Simulation summary

Task: estimate the diffusion Monte Carlo on cohesion (with LDA's fixed nodes) result for anti-CdCl2-type Cs2O (R-3m, #166).
Answer: DMC atomization energy per atom 2.52 eV atom⁻¹
Measurements on Cs2O (R-3m) find a cohesive energy of 173 kcal/mol (atomization energy per formula unit).

Q: What does r2SCAN give for ScW2Ge (P42/n, #86)?
A: The E_f is -0.06 eV atom⁻¹.

Task: estimate the r²SCAN+rVV10 result for MgV2Se3 (P63/mcm, #193).
Answer: B_0 81 GPa

Q: What does r²SCAN+rVV10 give for Cs2Te (I-42d, #122)?
A: The total magnetic moment per atom is 0.00 μ_B/atom.

Task: estimate the G0W0@r²SCAN (with r²SCAN's spin-orbit coupling added) result for AcInSeS (I-4m2).
Answer: theoretical lowest direct G₀W₀ quasiparticle gap including SOC 1.32 eV and lowest direct bandgap relative to the fundamental bandgap (one-shot GW with spin-orbit interaction) 0.32 eV

Task: estimate the r2SCAN result for TiRu3B2 (Pmc21, #26).
Answer: density 9.18 g/cm³, energy relative to competing phases 69 meV atom⁻¹, cohesion energy 6.48 eV atom⁻¹ and density of states at the Fermi energy 0.60 per eV per atom

Task: estimate the r²SCAN+U result for La2CuO4 (Cmce).
Answer: density 7.03 g/cm³ and energy relative to competing phases 22 meV atom⁻¹
When it is measured, the density is 7.03 g/cm³ (single crystal, annealed in N2).

Q: What does r2SCAN give for Sr3La2As4 (Cmc21, #36)?
A: The average volume per atom is 32.9 Å³ per atom.